Simulation summary

Within transition-state theory with Eckart tunneling on r2SCAN-D4//ωB97X-D3(BJ), the gas-phase reaction MoO2Br2 + SiH(OSiH3)3 → MoO2(Si(OSiH3)3)Br + HBr (second reactant: a molecular model of a hydride; surface modeled: silica) (remark: not checked against measurements; another of the model's groups binds in the highest saddle, which may lie too low) is found to have a log₁₀ of the rate coefficient in cm³ molecule⁻¹ s⁻¹ at 100 °C in the high-pressure limit of -37.8, a log₁₀ of the rate coefficient in cm³ molecule⁻¹ s⁻¹ at 200 °C in the high-pressure limit of -33.2, a log₁₀ of the rate coefficient in cm³ molecule⁻¹ s⁻¹ at 300 °C in the high-pressure limit of -30.2 and a log₁₀ of the rate coefficient in cm³ molecule⁻¹ s⁻¹ at 400 °C in the high-pressure limit of -28.0.
Within transition-state theory with Eckart tunneling on CCSD(T)//ωB97X-D3(BJ), the bimolecular gas-phase addition step NH3 + MoO2Br2 → MoO(NH2)(OH)Br2 (remark: not checked against measurements; may be far slower at low pressure; its basis overbinds saddles with such heavy atoms, so the barrier is probably too low) is found to have a log₁₀ of the rate coefficient in cm³ molecule⁻¹ s⁻¹ at 100 °C in the high-pressure limit of -28.5, a log₁₀ of the rate coefficient in cm³ molecule⁻¹ s⁻¹ at 200 °C in the high-pressure limit of -25.4, a log₁₀ of the rate coefficient in cm³ molecule⁻¹ s⁻¹ at 300 °C in the high-pressure limit of -23.3 and a log₁₀ of the rate coefficient in cm³ molecule⁻¹ s⁻¹ at 400 °C in the high-pressure limit of -21.8.
Within transition-state theory with Eckart tunneling on PBE0-D3(BJ)//ωB97X-D3(BJ), the gas-phase reaction CH3CH2OH + Si(OH)3(Si(OH)3) → SiH(OH)3 + Si(OH)3(OCH2CH3) (second reactant: a molecular model of an oxygen vacancy, which is an Si-Si bond; surface modeled: silica) (remark: not checked against measurements) is found to have a log₁₀ of the rate coefficient in cm³ molecule⁻¹ s⁻¹ at 100 °C in the high-pressure limit of -29.6, a log₁₀ of the rate coefficient in cm³ molecule⁻¹ s⁻¹ at 200 °C in the high-pressure limit of -26.7, a log₁₀ of the rate coefficient in cm³ molecule⁻¹ s⁻¹ at 300 °C in the high-pressure limit of -24.8 and a log₁₀ of the rate coefficient in cm³ molecule⁻¹ s⁻¹ at 400 °C in the high-pressure limit of -23.5.
Within transition-state theory with Eckart tunneling on PW6B95-D3(BJ)//ωB97X-D3(BJ), the gas-phase reaction MoCl5 + cyclo[NHSiH2NHSiH2] → Mo(cyclo[NSiH2NHSiH2])Cl4 + HCl (second reactant: a molecular model of a silazane ring of two Si; surface modeled: silicon nitride) (remark: not checked against measurements; a structure keeps a stray imaginary mode) is found to have a log₁₀ of the rate coefficient in cm³ molecule⁻¹ s⁻¹ at 100 °C in the high-pressure limit of -14.7, a log₁₀ of the rate coefficient in cm³ molecule⁻¹ s⁻¹ at 200 °C in the high-pressure limit of -14.8, a log₁₀ of the rate coefficient in cm³ molecule⁻¹ s⁻¹ at 300 °C in the high-pressure limit of -14.9 and a log₁₀ of the rate coefficient in cm³ molecule⁻¹ s⁻¹ at 400 °C in the high-pressure limit of -14.9.
Within transition-state theory with Eckart tunneling on r2SCAN-D4//ωB97X-D3(BJ), the reaction of InCl3 with SiH4 to form In(SiH3)Cl2 and HCl in the gas phase (remark: not checked against measurements) is found to have a log₁₀ of the rate coefficient in cm³ molecule⁻¹ s⁻¹ at 100 °C in the high-pressure limit of -28.0, a log₁₀ of the rate coefficient in cm³ molecule⁻¹ s⁻¹ at 200 °C in the high-pressure limit of -24.7, a log₁₀ of the rate coefficient in cm³ molecule⁻¹ s⁻¹ at 300 °C in the high-pressure limit of -22.5 and a log₁₀ of the rate coefficient in cm³ molecule⁻¹ s⁻¹ at 400 °C in the high-pressure limit of -21.0.
the gas-phase reaction Hf(CH3)2Cp2 + SiF(OH)(OSiH3)2 → Hf(OSiF(OSiH3)2)(CH3)2Cp + CpH (second reactant: a molecular model of a silanol beside a fluoride; surface modeled: silica) was studied in transition-state theory with Eckart tunneling on PBE0-D3(BJ)//ωB97X-D3(BJ) (remark: not checked against measurements; part of the path wasn't followed, so the barrier may be higher), where its log₁₀ of the rate coefficient in cm³ molecule⁻¹ s⁻¹ at 100 °C in the high-pressure limit equals -24.0, its log₁₀ of the rate coefficient in cm³ molecule⁻¹ s⁻¹ at 200 °C in the high-pressure limit equals -22.7, its log₁₀ of the rate coefficient in cm³ molecule⁻¹ s⁻¹ at 300 °C in the high-pressure limit equals -21.7 and its log₁₀ of the rate coefficient in cm³ molecule⁻¹ s⁻¹ at 400 °C in the high-pressure limit equals -21.0.
the gas-phase ligand exchange Rh(acac)(cod) + Al(CH3)3 → Rh(CH3)(cod) + Al(acac)(CH3)2 (acac: acetylacetonate, cod: 1,5-cyclooctadiene) was studied in transition-state theory with Eckart tunneling on PBE0-D3(BJ)//ωB97X-D3(BJ) (remark: not checked against measurements; in ωB97M-V at 300 °C it's limited by collisions, so only an upper bound; one step's saddle wasn't found in DFT; overstated, as the saddle lies below the reactants), where its log₁₀ of the rate coefficient in cm³ molecule⁻¹ s⁻¹ at 100 °C in the high-pressure limit equals -9.5, its log₁₀ of the rate coefficient in cm³ molecule⁻¹ s⁻¹ at 200 °C in the high-pressure limit equals -9.5, its log₁₀ of the rate coefficient in cm³ molecule⁻¹ s⁻¹ at 300 °C in the high-pressure limit equals -9.9 and its log₁₀ of the rate coefficient in cm³ molecule⁻¹ s⁻¹ at 400 °C in the high-pressure limit equals -10.7.
the vapor-phase oxidative addition (OA) step Pt(CH3)2(CO)2 + H2 → PtH2(CH3)2(CO)2 was studied in transition-state theory with Eckart tunneling on PW6B95-D3(BJ)//ωB97X-D3(BJ) (remark: the same calculation in ωB97M-V missed its lab check on rates; may be far slower at low pressure), where its log₁₀ of the rate coefficient in cm³ molecule⁻¹ s⁻¹ at 100 °C in the high-pressure limit equals -30.0, its log₁₀ of the rate coefficient in cm³ molecule⁻¹ s⁻¹ at 200 °C in the high-pressure limit equals -26.2, its log₁₀ of the rate coefficient in cm³ molecule⁻¹ s⁻¹ at 300 °C in the high-pressure limit equals -23.8 and its log₁₀ of the rate coefficient in cm³ molecule⁻¹ s⁻¹ at 400 °C in the high-pressure limit equals -22.0.